DFT results

- NaPH2S4 [P21]: r2SCAN+rVV10 volumetric mass density 1.95 g/cm^3, E_coh 3.19 eV/atom
- ScHBrF [Cmc21]: HSE06+D3 calculated minimum vertical gap between the valence and conduction bands 4.44 eV, volumetric mass density 4.07 g/cm^3, formation energy ΔEcp relative to the most competing phases 137 meV per atom
- In2Al2Sb2O7 [P-3m1]: DFT-HSE06 calculated bandgap 3.60 eV
- Li9B3Sb2 [C2/m]: DFT-r2SCAN atomic volume 15.1 Å³/atom
- RbAlSiO4 [Pna21]: DFT-r2SCAN high-frequency dielectric constant ε∞ 2.39, lowest zone-centre optical mode frequency 29 1/cm, highest Γ-point phonon frequency including LO–TO splitting 1170 1/cm, mean polar phonon frequency 79 1/cm
- Ni4Be3Si (nickel beryllium silicide) [Im-3m]: DFT-r2SCAN ΔHf -0.48 eV/atom
- MoSeS [P-3m1]: HSE06+D3 total magnetic moment per atom 0.00 μB/atom
- Cd(NH3)2Br2 [Cmm2]: HSE06+D3 total magnetic moment per atom 0.00 μB/atom
- ThTe2BrCl [P-1]: r2SCAN+D4 ΔHf -1.58 eV/atom
- Sr8H8I5Br3 [P4mm]: G0W0 with spin-orbit coupling calculated bandgap 5.40 eV
- LaRuGeSi [Cmcm]: PBEsol, Reuss's bound at 300 K PBEsol Reuss bulk modulus KR at 300 K 108 GPa
- Li3Cu3Nb2S8 [I213]: r2SCAN with independent particles and HSE06's gap polarization-dependent absorption edge shift 0.00 eV, absorption coefficient at 589 nm 0.00 per μm
- AgNbO3 [R3c]: HSE06, on the structure from r2SCAN, of the electrons alone, at long wavelengths Δn (HSE06) 0.120, refractive index n (HSE06) 2.330
- BaS3 (barium sulfide) [P-421m]: r2SCAN+rVV10 volumetric mass density 3.95 g/cm^3, formation energy ΔEcp relative to the most competing phases -53 meV per atom, E_coh 4.18 eV/atom [lab value: density 3.94 g/cm³]
- Li5Ti2(N3)N4 [R-3m]: r2SCAN+D4 calculated bandgap 0.00 eV
- Lu2ZrSb2 (lutetium zirconium antimonide) [P4/nmm]: r2SCAN+rVV10 charge-current spin polarization Pj (majority spin positive) 0.0 %, root-mean-square Fermi speed ⟨v_F²⟩^(1/2) 5.09 10⁵ m/s, smallest unscreened plasma frequency for any polarisation direction 1.56 eV, resistivity–MFP product 25.1 10⁻¹⁶ Ω m², ρ × λ (best axis) 18.4 10⁻¹⁶ Ω m², resistivity times electron mean free path along the axis where the product is largest 93.3 10⁻¹⁶ Ω m²